Simulation summary

1. diamond cubic Si, defect pair of substitutional sulfur and substitutional platinum, charge -1, spin 1/2, about Cs symmetry, nucleus: Pt with 4 Si at 2.35 to 2.79 Å and 1 S at 2.40 Å, part of the defect and with the most spin: r2SCAN on HSE06 geometries (remark: transition-metal guests' couplings missed their lab check; this charge is never the stable one; the orbital term is left out, and may be large; in a test radical the isotropic part was over 25% off the all-electron value) anisotropic ¹⁹⁵Pt hyperfine coupling constant b (A∥ = a + 2b) 249 MHz
2. α-GaN, defect pair of a vacant gallium site and a zinc substitutional on gallium, charge -1, spin 3/2, about C1 symmetry, nucleus: N with 2 Ga at 1.90 Å and 1 Zn at 1.97 Å, with the most spin: HSE06 isotropic part of the nitrogen-14 hyperfine tensor 11.8 MHz, ¹⁴N anisotropic hyperfine constant b (A∥ = a + 2b) 12.6 MHz, e²Qq/h (¹⁴N) 4.42 MHz, asymmetry of the EFG tensor 0.29, spin-up minus spin-down electron count in the atom's Voronoi cell 0.842 electrons, site-projected net spin of s character (PAW sphere) 0.023 electrons
3. cubic diamond (C), vacancy-assisted diffusion of substitutional nitrogen on carbon sites, path: the lowest for long-range travel, charge -1: r²SCAN (remark: a change of spin could lower the barrier) migration energy barrier 6.66 eV
4. orthorhombic YF<sub>3</sub>, carbon substitutional on yttrium: G0W0@r2SCAN + r2SCAN relaxation energies (remark: the host's gap may be too narrow; not converged with the cell's size; not checked against measurements) charge-state transition level (-/+) referenced to the VBM 5.80 eV, charge-state transition level (2-/-) referenced to the VBM 7.21 eV
5. reaction SiHCl<sub>3</sub>* → SiHCl<sub>2</sub>* + Cl* on Ni-terminated δ-Ni<sub>2</sub>Si(100) (axes b < a < c) precovered with 2.9 PF<sub>3</sub> per nm², 1.05 nm² of surface per periodic cell: r2SCAN+rVV10//rev-vdW-DF2 (remark: the same calculation in rev-vdW-DF2 missed its lab check on clean surfaces' barriers; the layer rearranges into a higher form than its reference, and a lower one may exist) reverse barrier height, E<sub>b</sub>,rev, from products at infinite separation on the surface 1.38 eV, saddle-point energy with respect to the gaseous reactant -0.87 eV, change in apparent activation energy relative to the clean surface, both measured from the gas phase 0.66 eV
6. substitutional Pd at the Ti site 0.6 Å below the Si/Ti-terminated C54-TiSi<sub>2</sub>(131) surface, cell edges a₀ < b₀ < c₀: r2SCAN+rVV10 on rescaled rev-vdW-DF2 geometries (remark: the same calculation in rev-vdW-DF2 missed its lab check on pure metals) E<sub>sub</sub> (Pd replacing Ti, solid Pd and Ti as references) 0.60 eV, segregation energy E<sub>seg</sub> with respect to the same type of site at a depth of 4.6 Å (negative if this site is favoured) -0.74 eV
7. one added water molecule (whole or as two hydroxyls) in amorphous In-Ga oxide (In:Ga = 2:1), mean over sites beside voids: r²SCAN (remark: a learned potential made the glass; not checked against measurements, and a related check on crystals missed) reaction energy for dissociation of the molecule into two hydroxyls -0.58 eV
8. amorphous mixed oxide of indium, gallium and zinc in the atomic proportions 3:2:1, O atom (bonded to 4 In; 3.77 Å from the defect) at interstitial H (charge -1; as a hydroxyl; nearest metals In at 2.5 Å, In at 2.6 Å, Ga at 2.6 Å, In at 2.6 Å and In at 2.8 Å): r²SCAN (remark: not checked against measurements; a learned potential made the glass; it may ionize in a larger cell; metals trap two of the electrons, and in HSE06 such forms are almost never as stable as charge +1; without the cell's charged background, about 0.2 eV higher per unit of positive charge; with the core hole its sign may differ) initial-state ΔBE(O 1s) vs. the O mean in the defect-free film -0.12 eV, O 1s binding energy shift without final-state effects, relative to the same atom in the absence of the defect 0.09 eV
9. vacant C site near the interface of Al<sub>2</sub>O<sub>3</sub> on 4H-SiC(0001), site bound to 4 Si in 4H-SiC, 1.4 Å from interface 1, where its (0001) silicon face meets Al<sub>2</sub>O<sub>3</sub>: HISS (remark: one site in one model; a metastable level in HSE06; the defect moves or rebonds away from this site; not converged with the cell's size; the same calculation in HSE06 missed its lab check) thermodynamic transition level ε(+4/+3) relative to the 4H-SiC valence band maximum 0.61 eV, thermodynamic transition level ε(+3/+2) relative to the 4H-SiC valence band maximum 0.59 eV
10. B interstitial in an Ru(0001)/amorphous Al<sub>2</sub>O<sub>3</sub>/Ru(0001) stack, N = 10.5×10¹³ cm⁻², 1.5 Å from the electrode's outermost plane at interface 1: r²SCAN (remark: one site in one model; not checked against measurements) formation energy at the electrode's Fermi level (against α-rhombohedral B) -1.10 eV
11. (101) surface of α-cristobalite SiO<sub>2</sub> with 4.9 Q³ silanols/nm², band of the O-H stretch of weakly hydrogen-bonded OH bonded to Si (4 modes per cell) at the reacting site before the step O-MoOCl3* + H → O-MoOCl2* + HCl (earlier: MoOCl4 binds at O-H and loses Cl as HCl), cell covering 1.6 square nanometres: r2SCAN+rVV10 (remark: not checked against measurements) integrated IR absorption intensity per cell, polarised along the surface normal 120 km/mol
12. corundum (Al<sub>2</sub>O<sub>3</sub>), defect pair of a nitrogen substitutional on oxygen and a chlorine substitutional on oxygen, defect charge +1, electron spin 1/2, point symmetry ~C1: r2SCAN on HSE06 geometries spin population summed over all Al atoms 0.03 electrons, spin population summed over all Cl atoms 0.06 electrons, spin population summed over all N atoms 0.80 electrons, spin population summed over all O atoms 0.12 electrons
13. ZrF<sub>4</sub>(-111) in the β phase, ligand transfer F* + Al(C2H5)3 → C2H5* + AlF(C2H5)2, which hands C2H5 to a top Zr atom (originally bonded to 6 F), simulation cell with a 1.80 nm² cross-section parallel to the surface: ωB97M-V//r2SCAN+rVV10 (remark: not checked against measurements) reactant adsorption energy before reaction (negative means binding) -1.01 eV, ΔE<sub>r</sub> from isolated reactants to desorbed products 0.15 eV, reaction energy before product desorption, relative to the separated reactants -0.87 eV, desorption energy (E<sub>des</sub>) of the gas-phase product 1.02 eV
14. amorphous In-Zn oxide (In:Zn = 2:1), In atom (bonded to 6 O; 3.60 Å from the defect) at interstitial H (charge -1; as H on metal; nearest metals In at 1.8 Å, In at 1.9 Å, Zn at 2.9 Å, In at 3.0 Å and In at 3.2 Å): r²SCAN (remark: such values missed their lab check, which had only other elements; a learned potential made the glass; usually not the lowest form at this charge) ¹¹⁵In quadrupole coupling C_Q (eQV_zz/h) 108 MHz, asymmetry η<sub>Q</sub> of the quadrupole coupling tensor 0.87
15. bare Cu(111) surface, I atom (bonded to 3 Cu of the surface; one of 3 alike) of reacted InI3 (split into In (on Cu) and 3 × I (on Cu)), at a coverage of 1.14/nm²: r2SCAN ΔSCF on r2SCAN+rVV10 geometries (remark: its lab check passed, but had no case like this; other products may be lower) I 3d5/2 core-level binding energy (CLBE, Fermi-level reference, aligned to one measured peak) 619.41 eV
16. amorphous In-Ga-Zn oxide (In:Ga:Zn = 4:1:1), O atom (bonded to 3 In; 3.16 Å from the defect) at an O vacancy (charge 0; the missing O was bonded to 4 In; nearest metals In at 1.9 Å, In at 2.2 Å, In at 2.3 Å, In at 2.7 Å and In at 3.9 Å): LAK on r2SCAN geometries (remark: such values missed their lab check; a learned potential made the glass) ¹⁷O quadrupole coupling constant (C_Q) 4.76 MHz